r²SCAN run on Cu50Zr50, amorphous phase, spin polarization off, neighbour list from summed covalent radii with a 0.45 Å margin (remark: a learned potential made the glass) finished: average Cu-Cu interatomic distance between neighbors = 2.60 Å, average first-shell Cu-Zr distance = 2.89 Å, average Zr-Zr interatomic distance between neighbors = 3.31 Å